Simulation summary

Crystal; Symmetry; System; Method; Remark; Result; experiment
SnSiO4; P21; (100) surface, 13.9 Å film; PBE+D3(BJ); -; calculated band gap E_g 2.60 eV; -
Mo2Te3S; Cm, monoclinic; freestanding sheet, thickness 1 layer; DFT-LDA; doubtful; CBM depth below vacuum 4.38 eV; -
Zr2Sn3Se10 (zirconium tin selenide); C2/m, monoclinic; -; PBE+D3(BJ); -; average volume per atom 25.2 Å3/atom; -
MoSeTe; P-3m1, trigonal; freestanding sheet, 2 ML; HSE06@PBE; -; CBM depth below vacuum 4.01 eV; -
GaNbO4 (gallium orthoniobate); C2/m, monoclinic; -; GGA-PBE; doubtful: it includes the strain energy of another functional's geometry; ΔH_f -2.29 eV/atom; -
GaP (gallium monophosphide); I-4m2, tetragonal; Ga-site Sn, doped with 25% tin and biaxially strained by +2.4% in the (001) plane; rSCAN; -; "calculated widest gap in the density of states around E_F 1.323 eV; calculated energy gap between occupied and unoccupied states 0.000 eV"; undoped GaP (zincblende, F-43m): band gap = 2.2 eV (300 K)
CdHgSTe; P3m1; (11-20) surface, 4.3 Å film; DFT-LDA; -; "mean nearest-neighbor separation 2.490 Å; film thickness (nucleus to nucleus) 3.040 Å; shortest interatomic distance 2.421 Å"; -
InAl4Sb5 (indium aluminum antimonide); R3m, rhombohedral; (11-20) facet, t_film = 8.9 Å; GGA-PBE; -; E_vac − E_VBM 4.80 eV; -
CdCl2 (cadmium dichloride); Pnnm, orthorhombic; (0 0 1) facet, t_film = 9.7 Å; GGA-PBEsol; -; CBM depth below vacuum 4.89 eV; -
Bi2O2Te (bismuth oxytelluride); I4/mmm, tetragonal; (1 0 1) facet, t_film = 3.8 Å; GGA-PBEsol; -; calculated lowest direct bandgap 1.416 eV; -
HfNbC2 (hafnium niobium carbide); P4/mmm, tetragonal; (1 1 0) facet, t_film = 6.8 Å; SevenNet-0 (machine-learned potential); -; surface energy per unit area 1.75 J/m²; -
In2AlGaP4; Cm; (010) surface, 4.0 Å film; GGA-PBE; -; E_vac − E_VBM 5.61 eV; -